Calculated properties

cobalt monosilicide (CoSi) (P213, cubic), point defect P(i); r2SCAN (remark: a host atom left its site as it relaxed); relaxation volume (216-site supercell): 19.6 Å³; distance from the defect atom to the nearest Si atom: 2.04 Å; Bader charge of the P defect atom: -1.65 e
single-atom Mo on a suspended graphene sheet with a 4O-substituted divacancy rim; r2SCAN+rVV10 (remark: this method missed its lab check; a lower state that displaces an atom of the sheet isn't counted); binding energy (at its deepest site, against the free atom, positive if bound): 1.79 eV; energy relative to bulk Mo (at its deepest site): 4.20 eV; energy relative to an adatom on the pristine sheet (at its deepest site): -1.49 eV
In_3 cluster on α-cristobalite SiO2(101) with 4.9 single silanols per nm², lowest total energy among the structures sampled, no cluster-surface reaction; PBEsol (remark: the same calculation in r2SCAN+rVV10 missed its lab check); binding energy per atom against isolated adatoms (positive if bound): 0.66 eV; energy to detach one atom as an isolated adatom: 1.18 eV; binding energy per atom against free atoms (positive if bound): 1.26 eV
VSi2 (P6222), Ge on Si's site; r2SCAN; relaxation volume (243-site supercell): 2.9 Å³; distance from the defect atom to the nearest Si atom: 2.51 Å; Bader charge of the Ge defect atom: -0.52 e
magnesia (MgO), point defect Ga(i), in the most stable geometry along its diffusion pathway; PBEsol (remark: a rival form or path lies close; not checked against measurements); relaxation volume (charge +1, Fermi level at the valence band top): 29.9 Å³; relaxation volume (charge +1, Fermi level at the conduction band bottom): 39.7 Å³
a-C:H with 36 at.% H (modeled as C96H54), one N2 molecule, at the bottleneck of one cell, 21-membered C ring, centered 1.34 Å from the nearest atom of the unperturbed glass, shortest contact N–H 2.03 Å; rev-vdW-DF2 on r2SCAN+rVV10 geometries (remark: not checked against measurements; the glass is a bond-switching model; for the intact gas, which may also react with the glass); barrier to permeation (highest point of the easiest path through the glass, relative to the free gas): 1.45 eV; barrier to diffusion (highest point of the easiest path through the glass, relative to the lowest site): 1.80 eV
indium(III) antimonide (InSb), point defect Ti(i); DD-RSH-CAM (remark: this charge state isn't settled); distance from the Ti atom to its nearest neighbour, Sb (charge +2): 2.86 Å
a 3-layer stack of GaSe in AbbA CaaC AccA stacking, sites lettered from the bottom, anions in capitals; r2SCAN+rVV10 (remark: not checked against measurements); interlayer binding energy (per interface): 14.97 meV/Å²; electrostatic potential step (vacuum above minus below): 17.0 mV; out-of-plane 2D polarization (positive upward): 0.151 pC/m
cobalt disilicide (CoSi2) (Fm-3m, cubic), (100)-oriented surface, outer planes as cut: Si2/Co/Si2/Co at depths of 0.0/1.3/2.7/4.0 Å; rev-vdW-DF2 (remark: not checked against measurements); surface energy (at mid-range chemical potentials): 1.99 J/m²; surface energy (Si-poor limit): 2.08 J/m²; surface energy (Si-rich limit): 1.89 J/m²
amorphous Al2O3 with 7.2 OH per nm², reaction O-H* + SiHCl3 → O-SiCl3* + H2, 1.11 nm² cell, gas at 10 Pa; transition-state theory on r2SCAN+rVV10 (remark: this method missed its lab check on sticking probabilities; a higher saddle may lie on the way; includes a surface proton's move; one patch of a glass that a learned potential made; other bonds change too; the slab has a lower form; with estimated vibrations); log10 of the prefactor of the reaction from the adsorbed state in s⁻¹ (250 °C): 12.9; log10 of the rate constant of the reaction from the adsorbed state in s⁻¹ (250 °C): 7.7
Ir(CH3C(O)CC(CH3)O)(cod) adsorbed on Ir(111), cod: 1,5-cyclooctadiene; rev-vdW-DF2; longest Ir-C bond length within the adsorbate: 2.19 Å
TiI4 adsorbed on the Si/Ti-terminated Ti5Si3(0001) surface; RPBE//rev-vdW-DF2 (remark: the same calculation in rev-vdW-DF2 missed its lab check; its magnetic state may differ from rev-vdW-DF2's; the program warned about an electronic state; some starts fell apart, so it may be short-lived); adsorption energy (negative if bound): -1.66 eV; formation energy (against Ti(s), HI(g) and H2(g)): -6.03 eV
gaseous MnCp(NH2), name: amido(cyclopentadienyl)manganese; ωB97M-V//ωB97X-D3(BJ); N 2p share of the orbital emptied by vertical ionization: 46 %; C 2p share of the orbital emptied by vertical ionization: 35 %; Mn 3d share of the orbital emptied by vertical ionization: 18 %; root-mean-square radius of the orbital emptied by vertical ionization: 2.2 Å
wurtzite Al0.67Sc0.33N doped with 16.7% Lu on the cation sites, fully relaxed Al24Sc16Lu8N48 supercell, one special quasi-random structure; r2SCAN+rVV10 (remark: this method missed its lab check); optical permittivity perpendicular to c: 5.35; optical permittivity along c: 5.61
adsorbed Sn cluster of size n = 3 on Ta(110), lowest total energy among the structures sampled, no cluster-surface reaction; PBEsol (remark: the same calculation in r2SCAN+rVV10 missed its lab check; the program warned about an electronic state); binding energy per atom against free atoms (positive if bound): 4.62 eV
gaseous GeMe3F, name: fluorotrimethylgermane; r2SCAN-D4//ωB97X-D3(BJ) (remark: not checked against measurements); vertical ionization energy: 10.16 eV; adiabatic ionization energy: 9.36 eV